OH-covered a-HfO<sub>2</sub> (6.7 per nm²), recoil ejection of Hf(OH) from the surface, Hf(OH) launched as a whole along the outward normal, its Hf having 5 bonds to surface O and lying 3.64 Å below the outermost atom, 1.19 nm² surface cell, T = 0 K; r2SCAN molecular dynamics (remark: not checked against measurements; it probably comes clear as an ion, and the cost of making it neutral is counted; may be off, as the trajectory didn't conserve energy well; it passes close to another atom; a learned potential made the glass; the threshold for a recoil of one of its atoms alone could be quite different); threshold recoil energy at which the Hf leaves as HfO(OH)<sub>3</sub>: 21.2 eV
germanium (100)-(2×1) whose dimers each carry one SH and one hydrogen, with all SH on one side of the row, recoil ejection of H from the surface, outermost H atom with 1 H-S bond to the surface, recoil along the outward surface normal, 1.28 nm² cell, 0 K; r2SCAN molecular dynamics (remark: this method missed its lab check on differences between elements' cohesive energies; a weaker kick sends it skimming sideways, and might free it in the end); min. recoil energy required for ejection: 4.44 eV; recoil threshold in units of the frozen-atom removal energy: 1.20
(100)-oriented molybdenum with 10.1 × 10¹⁴ fluorine atoms/cm² added to its bare surface, recoil ejection of Mo from the surface, outward kick perpendicular to the surface on the Mo atom (9 Mo-Mo plus 2 Mo-F surface bonds, 1.43 Å below the top atom), 0.79 nm² supercell at 0 K; r2SCAN molecular dynamics (remark: this method missed its lab check on differences between elements' cohesive energies; it probably has to squeeze past another atom); min. recoil energy required for ejection: 9.36 eV; recoil threshold in units of the frozen-atom removal energy: 1.16
trimethylsilylated α-cristobalite SiO<sub>2</sub>(101) (2.4 OSiMe3/nm², 2.4 OH/nm²), recoil ejection of Si(CH3)3 from the surface, Si(CH<sub>3</sub>)<sub>3</sub> recoiling as a unit along the outward normal, bound to the surface by 1 Si–O bond, its Si initially 2.25 Å below the uppermost atom, 1.63 nm² supercell at 0 K; r2SCAN molecular dynamics (remark: not checked against measurements; the threshold for a recoil of one of its atoms alone could be quite different); min. recoil energy required for ejection: 8.72 eV; recoil threshold in units of the frozen-atom removal energy: 1.46
reconstructed amorphous InGaZnO<sub>4</sub> with OH, then OH replaced by F at 1.7 per nm², recoil ejection of F from the surface, momentum imparted along the outward normal to F lying 0.55 Å below the uppermost atom and held to the surface by 1 F-In bond, 1.16 nm² surface cell at 0 K; r2SCAN molecular dynamics (remark: not checked against measurements; the fragment may still share charge with the slab where its flight was stopped; a learned potential made the glass); min. recoil energy required for ejection: 5.72 eV; recoil threshold in units of the frozen-atom removal energy: 1.10
chlorine-terminated silicon (111) surface (one Cl per topmost atom) after replacing 2.6 chlorine atoms per square nanometer with fluorine, recoil ejection of F from the surface, momentum imparted along the outward normal to F lying 0.45 Å below the uppermost atom and held to the surface by 1 F-Si bond, 1.15 nm² surface cell at 0 K; r2SCAN molecular dynamics (remark: this method missed its lab check on differences between elements' cohesive energies); min. recoil energy required for ejection: 6.61 eV; recoil threshold in units of the frozen-atom removal energy: 1.15
GaN(0001) with θ(Cl) = 3/4 ML, 1 ML being one per top Ga, recoil ejection of Cl from the surface, outermost Cl atom with 1 Cl-Ga bond to the surface, recoil along the outward surface normal, 1.05 nm² cell, 0 K; r2SCAN molecular dynamics (remark: not checked against measurements); min. recoil energy required for ejection: 4.47 eV; recoil threshold in units of the frozen-atom removal energy: 1.05
initially bare cubic TaN(100), then modified (added F: 7.8 per nm²), recoil ejection of F from the surface, kick along the outward normal to the F atom, which has 1 F-Ta bond to the surface and is outermost, 0.77 nm² cell at 0 K; r2SCAN molecular dynamics (remark: not checked against measurements; r2SCAN probably overstates the slab's magnetism); min. recoil energy required for ejection: 5.97 eV; recoil threshold in units of the frozen-atom removal energy: 0.99
HCl-modified H:Si<sub>0.5</sub>Ge<sub>0.5</sub>(100)-(2×1) (3.3 added HCl/nm², originally one H per dimer atom), recoil ejection of SiHCl from the surface, SiHCl launched as a whole along the outward normal, its Si having 2 bonds to surface Ge and lying 3.49 Å below the outermost atom, 1.22 nm² surface cell, T = 0 K; r2SCAN molecular dynamics (remark: not checked against measurements; may be off, as the trajectory didn't conserve energy well; the threshold for a recoil of one of its atoms alone could be quite different); min. recoil energy required for ejection: 5.80 eV; recoil threshold in units of the frozen-atom removal energy: 1.44
hydroxylated α-Al2O3(1-102), with 4.1 terminal OH and 4.1 bridging OH per nm², recoil ejection of Al(OH) from the surface, Al(OH) launched as a whole along the outward normal, its Al having 5 bonds to surface O and lying 2.26 Å below the outermost atom, 1.22 nm² surface cell, T = 0 K; r2SCAN molecular dynamics (remark: not checked against measurements; the threshold for a recoil of one of its atoms alone could be quite different); min. recoil energy required for ejection: 20.7 eV; recoil threshold in units of the frozen-atom removal energy: 1.66
initially bare β-Si3N4(10-10), then modified (added HF: 6.8 per nm²), recoil ejection of SiF2 from the surface, SiF<sub>2</sub> launched as a whole along the outward normal, its Si having 2 bonds to surface N and lying 2.26 Å below the outermost atom, 1.32 nm² surface cell, T = 0 K; r2SCAN molecular dynamics (remark: not checked against measurements; the threshold for a recoil of one of its atoms alone could be quite different); min. recoil energy required for ejection: 13.2 eV; recoil threshold in units of the frozen-atom removal energy: 1.62
chlorinated rutile TiO2(110), with 2.6 terminal Cl and 2.6 bridging Cl per nm², recoil ejection of Cl from the surface, outermost Cl atom with 1 Cl-Ti bond to the surface, recoil along the outward surface normal, 1.15 nm² cell, 0 K; r2SCAN molecular dynamics (remark: not checked against measurements); min. recoil energy required for ejection: 4.54 eV; recoil threshold in units of the frozen-atom removal energy: 1.10